1. 4H-SiC [P63mc], Sc on Si's site next to interstitial O, 4H polytype, charge 0, spin 1/2, on the quasi-cubic site of Si, about Cs symmetry, nucleus: Sc with 1 O at 2.03 Å and 5 C at 2.08 to 2.77 Å, part of the defect, 2.42 Å from the atom with the most spin: PBEsol on HSE06 geometries local spin population from Voronoi analysis 0.086 electrons
2. monoclinic HfO2, Ba-for-Hf substitution neighboring a Ba-for-Hf substitution, charge -1, spin 1/2, about C1 symmetry, nucleus: Hf with 8 O at 2.12 to 2.32 Å, 2.32 Å from the atom with the most spin: PBEsol on HSE06 geometries (remark: this charge is never the stable one) local spin population from Voronoi analysis -0.009 electrons